Computed values

[RPBE ΔSCF on r²SCAN+rVV10 geometries] bare RuAl(110), surface Al atom (bonded to 6 Ru and 4 Al, and to Si of the adsorbate; 0.1 Å above the adsorbate-free surface's top heavy atom) beside intact adsorbed SiI4, coverage 1.00 per nm² (remark: its lab check passed, but had no case like this; its calibration, in a metal, may not carry over; at best metastable, as a reacted form is lower): BE(Al 2p3/2) relative to the Fermi edge with single-line experimental calibration = 72.00 eV
[r²SCAN ΔSCF on r²SCAN+rVV10 geometries] hydroxylated (0001) surface of α-Al2O3 with a bridging OH density of 15.3 nm⁻², surface Al atom (bonded to 5 O; 1.3 Å below the adsorbate-free surface's top heavy atom) beside the adsorbed product of the step OH* + CF3COOH → O2CCF3* + H2O, adsorbed at a surface density of 0.73 × 10¹⁴ per cm² (remark: its lab check passed, but had no case like this; its calibration, in a metal, may not carry over; the product may have lower forms): Al 2p3/2 core-level binding energy (CLBE, from the surface's pre-adsorption vacuum level, aligned to one measured peak) = 77.92 eV
[r²SCAN ΔSCF on r²SCAN+rVV10 geometries] amorphous SiO2 with 4.1 Si-CH3 groups/nm², Al atom (bonded to 3 C, and to O of the surface) of intact adsorbed AlMe3, adsorbed at a surface density of 0.69 × 10¹⁴ per cm² (remark: its lab check passed, but had no case like this; one small patch, and a learned potential made the glass; its calibration, in a metal, may not carry over; at best metastable, as a reacted form is lower): Al 2p3/2 core-level binding energy (CLBE, from the surface's pre-adsorption vacuum level, aligned to one measured peak) = 77.30 eV
[PBEsol ΔSCF on r²SCAN+rVV10 geometries] pristine NiAl(110), surface Al atom (bonded to 6 Ni and 3 Al, and to F of the adsorbate; 0.1 Å above the adsorbate-free surface's top heavy atom) beside reacted CF2 (split into CF (on Al and Ni) and F (on Al)), adsorbed at a surface density of 1.08 × 10¹⁴ per cm² (remark: its lab check passed, but had no case like this; its calibration, in a metal, may not carry over; other products may be lower): BE(Al 2p3/2) relative to the Fermi edge with single-line experimental calibration = 72.92 eV
[PBEsol ΔSCF on r²SCAN+rVV10 geometries] adsorbate-free W(110), Al atom (in C2H5Al; bonded to C, and to 4 W of the surface) of reacted AlEt3 (split into C2H5Al (on W) and 2 × C2H5 (on W)), adsorbed at a surface density of 0.88 × 10¹⁴ per cm² (remark: its lab check passed, but had no case like this; its calibration, in a metal, may not carry over; other products may be lower): BE(Al 2p3/2) relative to the Fermi edge with single-line experimental calibration = 71.95 eV
[r²SCAN ΔSCF on r²SCAN+rVV10 geometries] bare CoSi2(111), ending in a Si-Co-Si trilayer, Al atom (bonded to 3 C, and to Si and Co of the surface) of intact adsorbed AlEt3, coverage 0.91 per nm² (remark: its lab check passed, but had no case like this; its calibration, in a metal, may not carry over; at best metastable, as a reacted form is lower): BE(Al 2p3/2) relative to the Fermi edge with single-line experimental calibration = 72.47 eV
[PBEsol ΔSCF on r²SCAN+rVV10 geometries] pristine (010) facet of Pnma NiSi (smallest lattice constant b), Al atom (bonded to 3 Cl, and to Si of the surface) of intact adsorbed AlCl3, adsorbed at a surface density of 0.89 × 10¹⁴ per cm² (remark: its lab check passed, but had no case like this; the thin slab distorts; the surface is metastable, as it has a lower form; its calibration, in a metal, may not carry over): BE(Al 2p3/2) relative to the Fermi edge with single-line experimental calibration = 73.99 eV
[PBEsol ΔSCF on r²SCAN+rVV10 geometries] bare AlN(10-10), surface Al atom (bonded to 3 N, and to S of the adsorbate; level with the adsorbate-free surface's top heavy atom; Al-N 1.80 to 1.92 Å, Al-adsorbate S 2.54 Å) beside reacted EtSH (split into C2H5S (on Al) and H (on N)), coverage 1.08 per nm² (remark: its lab check passed, but had no case like this; its calibration, in a metal, may not carry over; other products may be lower): Al 2p3/2 core-level binding energy (CLBE, from the surface's pre-adsorption vacuum level, aligned to one measured peak) = 77.90 eV
[PBEsol ΔSCF on r²SCAN+rVV10 geometries] β-Si3N4(0001) termination carrying 6.0 NH2 + 6.0 NH per nm², Al atom (in C4H10Al; bonded to 2 C, and to 3 N of the surface) of the adsorbed product of the step N-H* + AlEt3 → N-AlEt2* + C2H6, adsorbed at a surface density of 0.67 × 10¹⁴ per cm² (remark: its lab check passed, but had no case like this; its calibration, in a metal, may not carry over; the product may have lower forms): Al 2p3/2 core-level binding energy (CLBE, from the surface's pre-adsorption vacuum level, aligned to one measured peak) = 76.38 eV
[PBEsol ΔSCF on r²SCAN+rVV10 geometries] adsorbate-free Cu(111), Al atom (bonded to Cl, and to 3 Cu of the surface) of intact adsorbed AlCl, adsorbed at a surface density of 1.14 × 10¹⁴ per cm² (remark: its lab check passed, but had no case like this; its calibration, in a metal, may not carry over): BE(Al 2p3/2) relative to the Fermi edge with single-line experimental calibration = 73.33 eV
[HSE06 ΔSCF on r²SCAN+rVV10 geometries] gaseous (ethyldimethylamine)trihydridoaluminium (AlH3(NEtMe2)), Al atom (bonded to 3 H and N), one molecule in free space (remark: its lab check passed, but lacked some of these elements; its calibration, in a metal, may not carry over): vacuum-referenced Al 2p3/2 core-level binding energy calibrated against one experimental peak = 78.35 eV
[PBEsol ΔSCF on r²SCAN+rVV10 geometries] (2×1)-reconstructed Si(100) surface with each dimer atom capped by one H, Al atom (in C4H10Al; bonded to 2 C, and to Si of the surface) of the adsorbed product of the step Si-H* + AlEt3 → Si-AlEt2* + C2H6, adsorbed at a surface density of 0.85 × 10¹⁴ per cm² (remark: its lab check passed, but had no case like this; its calibration, in a metal, may not carry over; the product may have lower forms): Al 2p3/2 core-level binding energy (CLBE, from the surface's pre-adsorption vacuum level, aligned to one measured peak) = 77.81 eV